| Crystal | Symmetry | System | Method | Remark | Result |
|---|---|---|---|---|---|
| Ca2LaYIr2Zn2 | C2 | - | PBEsol | - | electronic DOS in a window of about ±0.4 eV centered on the Fermi energy 0.633 states/eV per atom; alloy formation enthalpy from the Amm2 parent compounds CaLaIrZn and CaYIrZn -0.293 meV/atom |
| Nb3W | R-3m | neutral niobium vacancy, cell size N_atoms = 32 | LDA | - | electronic DOS in a window of about ±0.4 eV centered on the Fermi energy 1.065 states/eV per atom |
| CaZnIn | Pnma | silicon-on-indium substitution, substitution level 1/8 | PBEsol | - | electronic DOS in a window of about ±0.4 eV centered on the Fermi energy 0.416 states/eV per atom |
| GeSi7C7Sn | Cm | neutral Si-on-C antisite (site 2 of 7), 48-atom cell | r2SCAN | - | electronic DOS in a window of about ±0.4 eV centered on the Fermi energy 0.072 states/eV per atom |
| Ba2SrSn2Sb4 | C2/m | germanium-on-antimony substitution (7-fold site), substitution level 1/16 | HSE06 | - | electronic DOS in a window of about ±0.4 eV centered on the Fermi energy 0.188 states/eV per atom |
| Ni3Sb | Pm-3n | neutral nickel vacancy, cell size N_atoms = 32 | r2SCAN | doubtful: the average over energy may be far from the value at the Fermi level itself, and can even change the other way | electronic DOS in a window of about ±0.4 eV centered on the Fermi energy 1.065 states/eV per atom |
| MgCo | Fd-3m | - | EV93 | - | electronic DOS in a window of about ±0.4 eV centered on the Fermi energy 0.970 states/eV per atom; spin polarisation near the Fermi level -54.20 %; maximum site-projected spin moment 1.709 Bohr magnetons |
| Zr8CN2 | C2/m | - | vdW-DF2 | - | electronic DOS in a window of about ±0.4 eV centered on the Fermi energy 0.704 states/eV per atom |
| Nb5CrCN5 | Pm | - | HSE06 | not the ground state | electronic DOS in a window of about ±0.4 eV centered on the Fermi energy 0.297 states/eV per atom; spin polarisation near the Fermi level 5.45 %; maximum site-projected spin moment 2.845 Bohr magnetons |
| Nb3Au2 | I4/mmm | cobalt-on-gold substitution, 10% Co-doped | vdW-DF | - | electronic DOS in a window of about ±0.4 eV centered on the Fermi energy 0.744 states/eV per atom |
| Pt3Ag2 | P-3m1 | - | PBEsol | - | electronic DOS in a window of about ±0.4 eV centered on the Fermi energy 0.833 states/eV per atom |
| Ru2Co5Cu5 | P3m1 | Au substituting for Co (site 5 of 5), 20% Au | r2SCAN+rVV10 | - | electronic DOS in a window of about ±0.4 eV centered on the Fermi energy 0.667 states/eV per atom; spin polarisation near the Fermi level -10.15 %; net spin magnetisation per cell 8.419 Bohr magnetons; maximum site-projected spin moment 1.988 Bohr magnetons |
| Sr2Pd6Ga | C2/m | - | r2SCAN | - | electronic DOS in a window of about ±0.4 eV centered on the Fermi energy 0.331 states/eV per atom; polycrystalline shear modulus in the Voigt-Reuss-Hill approximation 34.58 GPa; VRH-averaged elastic modulus E 92.84 GPa; Poisson's ratio from the Hill-averaged bulk and shear moduli 0.342; isotropic aggregate VP 4.115 km/s; transverse acoustic velocity vT in polycrystalline form 2.015 km/s |
| Mo2Ir3Pt3 | Pm | - | LDA | - | electronic DOS in a window of about ±0.4 eV centered on the Fermi energy 1.005 states/eV per atom |
| Mg2PtPd | Cmmm | neutral magnesium vacancy, cell size N_atoms = 32 | HSE06 | - | electronic DOS in a window of about ±0.4 eV centered on the Fermi energy 0.196 states/eV per atom |
| Hf4NbN5 | I4/m | neutral hafnium vacancy, cell size N_atoms = 30 | MN15-L | - | electronic DOS in a window of about ±0.4 eV centered on the Fermi energy 0.253 states/eV per atom |
| Hf6Nb6SnSi3 | R-3 | - | r2SCAN | - | electronic DOS in a window of about ±0.4 eV centered on the Fermi energy 0.897 states/eV per atom; alloy formation enthalpy from the R-3 parent compounds Hf3Nb3Si2 and Hf3Nb3Sn2 0.500 meV/atom |
| MnAsS4 | - | sheet | HSE06 | - | electronic DOS in a window of about ±0.4 eV centered on the Fermi energy 0.164 states/eV per atom; spin polarisation near the Fermi level 0.33 %; maximum site-projected spin moment 3.166 Bohr magnetons |
| Sr6Sn2O | P-3m1 | - | PBEsol | doubtful: the average over energy may be far from the value at the Fermi level itself, and can even change the other way | electronic DOS in a window of about ±0.4 eV centered on the Fermi energy 0.338 states/eV per atom |
| La2Pd2Cu | C2/m | manganese-on-copper substitution, substitution level 1/6 | HSE06 | - | electronic DOS in a window of about ±0.4 eV centered on the Fermi energy 0.583 states/eV per atom; spin polarisation near the Fermi level -0.26 %; net spin magnetisation per cell 4.611 Bohr magnetons; maximum site-projected spin moment 4.526 Bohr magnetons |
| LaPtBN | P4/nmm | zirconium-on-lanthanum substitution, substitution level 1/8 | HSEsol | - | electronic DOS in a window of about ±0.4 eV centered on the Fermi energy 0.208 states/eV per atom |
| LaPdIn | P31m | neutral palladium-on-lanthanum antisite defect, cell size N_atoms = 27 | r2SCAN | - | electronic DOS in a window of about ±0.4 eV centered on the Fermi energy 0.622 states/eV per atom |
| HfZr4Nb2N7 | Cm | neutral nitrogen vacancy (site 4 of 7), cell size N_atoms = 42 | HSE06 | - | electronic DOS in a window of about ±0.4 eV centered on the Fermi energy 0.274 states/eV per atom |
| LaRhPdGa2 | P4/nmm | neutral Pd-on-Rh antisite, 30-atom cell | mBEEF | - | electronic DOS in a window of about ±0.4 eV centered on the Fermi energy 0.549 states/eV per atom |